{"formula": "PtPd2IrSi4", "sg": "Pm", "xc": "DFT (PBEsol)", "remark": "doubtful: the k-mesh, or the interpolation on it, may be too coarse", "near-Fermi-level density of states (DOS, window half-width ≈ 0.2 eV) [states/eV per atom]": 0.259}
{"formula": "YCI", "case": "ultrathin sheet, in-plane uniaxial ε = +4.5%, ⊥ shortest lattice translation", "xc": "DFT (PBEsol)", "near-Fermi-level density of states (DOS, window half-width ≈ 0.2 eV) [states/eV per atom]": 0.306}
{"formula": "ReSSe", "sg": "P-3m1", "xc": "DFT-LDA", "near-Fermi-level density of states (DOS, window half-width ≈ 0.2 eV) [states/eV per atom]": 0.720}
{"formula": "FePd", "sg": "R-3m", "xc": "r2SCAN meta-GGA", "near-Fermi-level density of states (DOS, window half-width ≈ 0.2 eV) [states/eV per atom]": 0.844, "⟨vF⟩ [10⁵ m/s]": 3.989, "spin polarization around the Fermi energy [%]": -67.91, "maximum local spin moment [μB]": 3.159, "experiment": "FePd (CuAu type, P4/mmm): ordered moment = 2.9 μB (for Fe, ordered state)"}
{"formula": "CePtGa3", "sg": "I-4m2", "xc": "LAK", "remark": "doubtful", "near-Fermi-level density of states (DOS, window half-width ≈ 0.2 eV) [states/eV per atom]": 0.503, "spin polarization around the Fermi energy [%]": 27.11}
{"formula": "TiMoCN", "sg": "R3m", "xc": "DFT-LDA", "near-Fermi-level density of states (DOS, window half-width ≈ 0.2 eV) [states/eV per atom]": 0.402, "⟨vF⟩ [10⁵ m/s]": 5.134}
{"formula": "SrBiSi2", "sg": "P4/mmm", "case": "at 0.5 GPa", "xc": "revPBE", "near-Fermi-level density of states (DOS, window half-width ≈ 0.2 eV) [states/eV per atom]": 0.607}
{"formula": "hcp Co", "sg": "P63/mmc", "case": "+1.6% biaxial strain in the (0001) plane", "xc": "PW91", "near-Fermi-level density of states (DOS, window half-width ≈ 0.2 eV) [states/eV per atom]": 0.906, "spin polarization around the Fermi energy [%]": -64.62, "maximum local spin moment [μB]": 1.569, "average in-plane stress (σxx + σyy)/2 (tensile > 0) [GPa]": 6.924, "experiment": "unstrained Co (P63/mmc): ordered moment = 1.72 μB (for Co, 0 K, neutron diffraction)"}
{"formula": "Y2CO", "sg": "R-3m", "xc": "DFT-LDA", "remark": "doubtful", "near-Fermi-level density of states (DOS, window half-width ≈ 0.2 eV) [states/eV per atom]": 0.134}
{"formula": "HfW2MoSi4", "sg": "Pmmm", "case": "under 10 GPa", "xc": "PW91", "near-Fermi-level density of states (DOS, window half-width ≈ 0.2 eV) [states/eV per atom]": 0.527}
{"formula": "PbSrNb2O6", "sg": "P4/mmm", "xc": "DFT (PBE)", "near-Fermi-level density of states (DOS, window half-width ≈ 0.2 eV) [states/eV per atom]": 0.324}
{"formula": "SnV2CGe2", "sg": "I-4m2", "xc": "DFT (PBEsol)", "near-Fermi-level density of states (DOS, window half-width ≈ 0.2 eV) [states/eV per atom]": 0.654}
{"formula": "PtPdSi2", "sg": "Pmn2_1", "xc": "TPSS", "near-Fermi-level density of states (DOS, window half-width ≈ 0.2 eV) [states/eV per atom]": 0.268}
{"formula": "PtCoSi2", "sg": "Pmc21", "case": "+1.2% uniaxial strain along [100]", "xc": "DFT-LDA", "near-Fermi-level density of states (DOS, window half-width ≈ 0.2 eV) [states/eV per atom]": 0.216, "energy relative to the unstrained structure [meV per atom]": 0.645, "uniaxial normal stress (compression negative) [GPa]": 1.744}
{"formula": "Nb3Mo3Al2", "sg": "R32", "case": "+2% biaxial strain in the (0001) plane, other dimensions held", "xc": "DFT (PBEsol)", "near-Fermi-level density of states (DOS, window half-width ≈ 0.2 eV) [states/eV per atom]": 0.961, "energy relative to the unstrained structure [meV per atom]": 16.05, "average in-plane stress (σxx + σyy)/2 (tensile > 0) [GPa]": 8.209}
{"formula": "Sr2Hf2SiCl5", "sg": "Immm", "case": "biaxially strained by +1% in the (010) plane", "xc": "DFT (PBEsol)", "near-Fermi-level density of states (DOS, window half-width ≈ 0.2 eV) [states/eV per atom]": 0.256, "energy relative to the unstrained structure [meV per atom]": 0.789, "average in-plane stress (σxx + σyy)/2 (tensile > 0) [GPa]": 0.804}
{"formula": "Fe5Co2PdNi2", "sg": "P4/mmm", "case": "under 4 GPa", "xc": "DFT (PBE)", "near-Fermi-level density of states (DOS, window half-width ≈ 0.2 eV) [states/eV per atom]": 1.128, "spin polarization around the Fermi energy [%]": -73.58, "maximum local spin moment [μB]": 2.854}
{"formula": "SrCaRu2O6", "sg": "P4/mmm", "xc": "DFT (PBE)", "remark": "doubtful", "near-Fermi-level density of states (DOS, window half-width ≈ 0.2 eV) [states/eV per atom]": 0.463, "maximum local spin moment [μB]": 1.202}
{"formula": "Nb2VN3", "sg": "P-6m2", "xc": "DFT (PBEsol)", "near-Fermi-level density of states (DOS, window half-width ≈ 0.2 eV) [states/eV per atom]": 0.149}
{"formula": "Mo3CrCN3", "sg": "Pm", "xc": "DFT (PBEsol)", "near-Fermi-level density of states (DOS, window half-width ≈ 0.2 eV) [states/eV per atom]": 0.521}
{"formula": "Pb3Hg2Te5", "sg": "C2/m", "xc": "revTPSS", "remark": "doubtful", "near-Fermi-level density of states (DOS, window half-width ≈ 0.2 eV) [states/eV per atom]": 0.241}
{"formula": "Co2HfSi2", "sg": "I4/mmm", "case": "biaxially strained by -0.8% in the (001) plane", "xc": "r2SCAN meta-GGA", "near-Fermi-level density of states (DOS, window half-width ≈ 0.2 eV) [states/eV per atom]": 0.399}
{"formula": "NiAl7", "sg": "C2/m", "case": "-2.25% biaxial strain in the (001) plane", "xc": "DFT (PBE)", "remark": "doubtful: the k-mesh, or the interpolation on it, may be too coarse", "near-Fermi-level density of states (DOS, window half-width ≈ 0.2 eV) [states/eV per atom]": 0.392}
{"formula": "Ag2In", "sg": "Cm", "xc": "DFT (PBE)", "near-Fermi-level density of states (DOS, window half-width ≈ 0.2 eV) [states/eV per atom]": 0.258}